| compound | space group | case | method | vacuum work function [eV] |
|---|---|---|---|---|
| intermetallic NbAl | Cmmm | (010) surface plane | r2SCAN | 4.04 |
| platinum rhodium silicide Pt2RhSi | Cmcm | (131) surface plane | r2SCAN | 5.29 |
| Co3Ta2Te10 | C2/m | (001) surface, no spin | r²SCAN+rVV10 | 4.68 |
| holmium palladium germanide HoPd2Ge | Pnma | (201) surface plane | r2SCAN | 3.99 |
| BaLa2BC2O | Cmcm | (100) surface plane | r2SCAN | 1.66 |
| PrNiSn3 | Cmmm | (101) surface, no spin | r2SCAN | 3.84 |
| InSb2Se6 | P-31m | (10-12) surface | r²SCAN+rVV10 | 5.60 |
| Ti4V2O9 | P-3c1 | (01-13) surface | r2SCAN | 3.25 |
| intermetallic AuAl | Pnma | (011) surface plane | r2SCAN | 4.24 |
| L21 Co2FeGe | - | (331) surface plane | r2SCAN | 4.27 |
| vanadium molybdenum silicide VMo2Si6 | Immm | (301) surface plane | r2SCAN | 5.00 |
| intermetallic Ti2Ir2PtZn | C2/m | (310) surface plane | r2SCAN | 4.64 |